Calculated properties

Task: estimate the r²SCAN+rVV10 result for Sc-doped wurtzite GaN with Sc on 25% of cation sites ((0001) thin film under -3% biaxial strain, one quasirandom Ga₃₆Sc₁₂N₄₈ supercell) (remark: not checked against measurements).
Answer: longitudinal acoustic velocity along c (open circuit) 7.90 km/s

Task: estimate the r²SCAN+rVV10 result for Y-doped wurtzite Al₀.₇₅Sc₀.₂₅N with Y on 12.5% of cation sites (σ = 0, single SQS configuration, Al₃₀Sc₁₂Y₆N₄₈).
Answer: longitudinal acoustic velocity along c (open circuit) 8.36 km/s

Q: What does DFT-r2SCAN give for wurtzite AlN with Be on 12.5% of the cation sites and Zr on 12.5% of the cation sites (stress-free, one quasi-random Al36Be6Zr6N48 cell) (remark: linear only in small strains)?
A: The longitudinal acoustic velocity along c (open circuit) is 8.88 km/s.

Task: estimate the DFT-PBEsol result for B-doped wurtzite GaN with B on 8.33% of cation sites (σ = 0, single SQS configuration, Ga₄₄B₄N₄₈) (remark: not checked against measurements).
Answer: longitudinal acoustic velocity along c (open circuit) 8.14 km/s

Task: estimate the DFT (LDA) result for wurtzite GaN in which Mg replaces 18.8% of the cations and 6.25% of the N sites are left vacant for charge compensation (σ = 0, single SQS configuration, Ga₃₉Mg₉N₄₅) (remark: not checked against measurements).
Answer: longitudinal acoustic velocity along c (open circuit) 7.59 km/s

Q: What does DFT-r2SCAN give for wz-Al₀.₇₅Sc₀.₂₅N with Hf and compensating vacancies on 12.5% and 4.17% of the cation lattice sites, respectively (σ = 0, single SQS configuration, Al₂₈Sc₁₂Hf₆N₄₈)?
A: The longitudinal acoustic velocity along c (open circuit) is 7.50 km/s.

Q: What does r²SCAN+rVV10 give for Sr and Ge co-doped wurtzite AlN (12.5% and 12.5% of cation sites, respectively) (σ = 0, single SQS configuration, Al₃₆Sr₆Ge₆N₄₈)?
A: The longitudinal acoustic velocity along c (open circuit) is 9.11 km/s.

Task: estimate the r²SCAN+rVV10 result for Lu-doped wurtzite AlN with Lu on 16.7% of cation sites ((0001) thin film under +1% biaxial strain, one quasirandom Al₄₀Lu₈N₄₈ supercell) (remark: not checked against measurements).
Answer: longitudinal acoustic velocity along c (open circuit) 8.09 km/s

Task: estimate the DFT-PBEsol result for wurtzite Al0.75Sc0.25N with Y on 8.33% of the cation sites ((0001) film at -3% biaxial strain, one quasi-random Al32Sc12Y4N48 cell) (remark: not checked against measurements).
Answer: longitudinal acoustic velocity along c (open circuit) 8.82 km/s

Q: What does r²SCAN+rVV10 give for In-doped wurtzite AlN with In on 4.17% of cation sites (σ = 0, single SQS configuration, Al₄₆In₂N₄₈)?
A: The longitudinal acoustic velocity along c (open circuit) is 10.74 km/s.

Task: estimate the DFT-PBEsol result for Gd-doped wurtzite Ga₀.₇₅Sc₀.₂₅N with Gd on 4.17% of cation sites (σ = 0, single SQS configuration, Ga₃₄Sc₁₂Gd₂N₄₈) (remark: not checked against measurements).
Answer: longitudinal acoustic velocity along c (open circuit) 6.82 km/s

Task: estimate the DFT-PBEsol result for B-doped wurtzite GaN with B on 4.17% of cation sites ((0001) thin film under 0% biaxial strain, one quasirandom Ga₄₆B₂N₄₈ supercell) (remark: not checked against measurements).
Answer: longitudinal acoustic velocity along c (open circuit) 8.08 km/s

Task: estimate the DFT-HSE06 result for wurtzite Al0.67Sc0.33N with Ga on 33.3% of the cation sites (stress-free, one quasi-random Sc16Al16Ga16N48 cell).
Answer: longitudinal acoustic velocity along c (open circuit) 7.88 km/s

Q: What does DFT-PBEsol give for Zn and Ti co-doped wurtzite AlN (4.17% and 4.17% of cation sites, respectively) (σ = 0, single SQS configuration, Al₄₄Zn₂Ti₂N₄₈)?
A: The longitudinal acoustic velocity along c (open circuit) is 10.28 km/s.

Task: estimate the DFT (LDA) result for wurtzite AlN in which Be replaces 18.8% of the cations and 6.25% of the N sites are left vacant for charge compensation (σ = 0, single SQS configuration, Al₃₉Be₉N₄₅).
Answer: longitudinal acoustic velocity along c (open circuit) 10.53 km/s

Q: What does r²SCAN+rVV10 give for wurtzite AlN with Zn on 4.17% of the cation sites and V on 2.08% of the cation sites (stress-free, one quasi-random Al45Zn2VN48 cell)?
A: The longitudinal acoustic velocity along c (open circuit) is 10.73 km/s.

Q: What does DFT (LDA) give for Mg and Ge co-doped wurtzite GaN (8.33% and 8.33% of cation sites, respectively) (σ = 0, single SQS configuration, Ga₄₀Mg₄Ge₄N₄₈) (remark: not checked against measurements)?
A: The longitudinal acoustic velocity along c (open circuit) is 8.03 km/s.

Q: What does DFT (LDA) give for Ca and Ge co-doped wurtzite AlN (12.5% and 12.5% of cation sites, respectively) (σ = 0, single SQS configuration, Al₃₆Ca₆Ge₆N₄₈)?
A: The longitudinal acoustic velocity along c (open circuit) is 9.47 km/s.

Q: What does DFT-r2SCAN give for wurtzite AlN in which Be replaces 6.25% of the cations and 2.08% of the N sites are left vacant for charge compensation (σ = 0, single SQS configuration, Al₄₅Be₃N₄₇)?
A: The longitudinal acoustic velocity along c (open circuit) is 10.97 km/s.

Task: estimate the r²SCAN+rVV10 result for La-doped wurtzite GaN with La on 33.3% of cation sites ((0001) thin film under +2% biaxial strain, one quasirandom Ga₃₂La₁₆N₄₈ supercell) (remark: not checked against measurements).
Answer: longitudinal acoustic velocity along c (open circuit) 5.52 km/s

Task: estimate the DFT-PBEsol result for B-doped wurtzite GaN with B on 16.7% of cation sites ((0001) thin film under +3% biaxial strain, one quasirandom Ga₄₀B₈N₄₈ supercell) (remark: not checked against measurements).
Answer: longitudinal acoustic velocity along c (open circuit) 8.18 km/s

Task: estimate the r²SCAN+rVV10 result for wurtzite AlN with Li on 4.17% of the cation sites and V on 4.17% of the cation sites (stress-free, one quasi-random Al44Li2V2N48 cell).
Answer: longitudinal acoustic velocity along c (open circuit) 10.61 km/s

Task: estimate the DFT-r2SCAN result for wurtzite-type ZnO ((0001) film, biaxial in-plane strain of +3%) (remark: not checked against measurements).
Answer: longitudinal acoustic velocity along c (open circuit) 5.89 km/s

Task: estimate the r²SCAN+rVV10 result for wurtzite-phase Zn₀.₆₇Mg₀.₃₃O in which selenium occupies 2.08% of the anion positions (σ = 0, single SQS configuration, Zn₃₂Mg₁₆O₄₇Se) (remark: not checked against measurements).
Answer: longitudinal acoustic velocity along c (open circuit) 6.75 km/s